First-principles data

Crystal, Space group, Functional, Result
HfZr2N4, Pnma, DFT (r2SCAN), mass density 8.47 g/cm^3; cohesion energy 7.05 eV/atom
strontium rhodium oxide (Sr3Rh2O7), "I4/mmm, tetragonal", DFT (r2SCAN), mass density 6.16 g/cm^3; E_hull (compound itself excluded from the hull) 36 meV atom⁻¹; cohesion energy 5.04 eV/atom; total DOS at the Fermi energy 0.39 per eV per atom
BaBi2O(BO3)2, P63/m, r2SCAN+rVV10, mass density 6.87 g/cm^3; E_hull (compound itself excluded from the hull) 20 meV atom⁻¹; cohesion energy 5.60 eV/atom
TaNi7, I4/mmm, DFT (r2SCAN), mass density 10.89 g/cm^3; E_hull (compound itself excluded from the hull) 46 meV atom⁻¹; cohesion energy 5.19 eV/atom; total DOS at the Fermi energy 1.22 per eV per atom